Simulation summary

compound	symmetry	system	theory	energy relative to the unstrained cell [meV/atom]	uniaxial stress, positive in tension [GPa]
Mn$_{2}$Ni$_{3}$Pt$_{3}$	P4mm	[100] axis strained uniaxially by +3%	MACE-MPA-0 (machine-learned potential)	6.952	5.571